First-principles data

MgNa2SnSe4 (space group I-4) / PET-MAD-S 1.6 (machine-learned potential) / shear modulus (Hill average) 7.20 GPa / Young's modulus (Hill average) 19.60 GPa / elastic constant C11 48.86 GPa / elastic constant C12 23.23 GPa / elastic constant C13 23.86 GPa / elastic constant C33 20.15 GPa
LaRuGe2 (space group P21/m) / MACE-MPA-0 (machine-learned potential) / shear modulus (Hill average) 43.95 GPa / Young's modulus (Hill average) 115.3 GPa / Poisson's ratio (Hill average) 0.311 / longitudinal speed of sound in a polycrystal 4.577 km/s / transverse speed of sound in a polycrystal 2.395 km/s / elastic Debye temperature 289.7 K
WFe5 (space group P-62m) / PET-OMat-S (machine-learned potential) / shear modulus (Hill average) 78.00 GPa / Young's modulus (Hill average) 189.8 GPa / elastic constant C11 230.6 GPa / elastic constant C12 101.4 GPa / elastic constant C13 21.31 GPa / elastic constant C33 259.1 GPa
Sr2VInAl2S8 (space group P-42m) / PBEsol / shear modulus (Hill average) 18.11 GPa / Young's modulus (Hill average) 46.74 GPa / elastic constant C11 61.12 GPa / elastic constant C12 19.53 GPa / elastic constant C13 18.85 GPa / elastic constant C33 106.9 GPa
CrFeAl (space group I4mm) / SevenNet-l3i5 (machine-learned potential) (remark: doubtful: it relaxed to a cell whose proportions differ from the given one's by over 8%) / shear modulus (Hill average) 64.94 GPa / Young's modulus (Hill average) 173.3 GPa / elastic constant C11 209.9 GPa / elastic constant C12 149.7 GPa / elastic constant C13 147.5 GPa / elastic constant C33 275.9 GPa
AgMnTiS4 (space group Imma) / MACE-MPA-0 (machine-learned potential) / shear modulus (Hill average) 20.31 GPa / Young's modulus (Hill average) 55.46 GPa / Poisson's ratio (Hill average) 0.365 / longitudinal speed of sound in a polycrystal 4.853 km/s / transverse speed of sound in a polycrystal 2.237 km/s / elastic Debye temperature 277.3 K
La2Ir4GaGe3 (space group P-4m2) / SevenNet-0 (machine-learned potential) / shear modulus (Hill average) 20.98 GPa / Young's modulus (Hill average) 59.74 GPa / elastic constant C11 153.6 GPa / elastic constant C12 108.1 GPa / elastic constant C13 124.0 GPa / elastic constant C33 167.8 GPa
Au2Ag2Sn (space group C2/c) / PET-OMat-S (machine-learned potential) / shear modulus (Hill average) 11.60 GPa / Young's modulus (Hill average) 33.28 GPa / Poisson's ratio (Hill average) 0.434 / longitudinal speed of sound in a polycrystal 2.812 km/s / transverse speed of sound in a polycrystal 0.959 km/s / elastic Debye temperature 121.3 K
Zr4RuSi4 (space group C2/m) / PET-OMat-S (machine-learned potential) / shear modulus (Hill average) 87.08 GPa / Young's modulus (Hill average) 219.2 GPa / Poisson's ratio (Hill average) 0.258 / longitudinal speed of sound in a polycrystal 6.577 km/s / transverse speed of sound in a polycrystal 3.754 km/s / elastic Debye temperature 480.5 K
MgV2S4 (space group Imm2), at 4 GPa / PBEsol / shear modulus (Hill average) 40.57 GPa / Young's modulus (Hill average) 108.2 GPa / Poisson's ratio (Hill average) 0.334 / longitudinal speed of sound in a polycrystal 6.499 km/s / transverse speed of sound in a polycrystal 3.246 km/s
La3AsS3 (space group P21/m) / PET-MAD-S 1.6 (machine-learned potential) / shear modulus (Hill average) 29.14 GPa / Young's modulus (Hill average) 75.00 GPa / Poisson's ratio (Hill average) 0.287 / longitudinal speed of sound in a polycrystal 4.501 km/s / transverse speed of sound in a polycrystal 2.461 km/s / elastic Debye temperature 266.0 K
Ta2Co2Al (space group P4/mbm) / PET-OMat-S (machine-learned potential) / shear modulus (Hill average) 78.49 GPa / Young's modulus (Hill average) 207.0 GPa / elastic constant C11 246.5 GPa / elastic constant C12 156.4 GPa / elastic constant C13 154.7 GPa / elastic constant C33 290.8 GPa
Hf2RhNi3Al2 (space group P3m1) / MACE-MPA-0 (machine-learned potential) / shear modulus (Hill average) 62.79 GPa / Young's modulus (Hill average) 166.8 GPa / elastic constant C11 244.3 GPa / elastic constant C12 114.1 GPa / elastic constant C13 114.1 GPa / elastic constant C33 284.7 GPa
W5Mo7 (space group P2/m) / EAM (force field) / shear modulus (Hill average) 137.4 GPa / Young's modulus (Hill average) 356.5 GPa / Poisson's ratio (Hill average) 0.297 / longitudinal speed of sound in a polycrystal 5.850 km/s / transverse speed of sound in a polycrystal 3.142 km/s / elastic Debye temperature 416.1 K
GaAl4PAs4 (space group Imm2), using the InAl4PAs4 cell parameters / r²SCAN / shear modulus (Hill average) 45.66 GPa / Young's modulus (Hill average) 110.8 GPa / Poisson's ratio (Hill average) 0.213 / longitudinal speed of sound in a polycrystal 5.891 km/s / transverse speed of sound in a polycrystal 3.555 km/s
Ag2LiSbSe4 (space group I-42m) / PBEsol / shear modulus (Hill average) 9.89 GPa / Young's modulus (Hill average) 27.35 GPa / elastic constant C11 43.22 GPa / elastic constant C12 33.43 GPa / elastic constant C13 36.43 GPa / elastic constant C33 52.55 GPa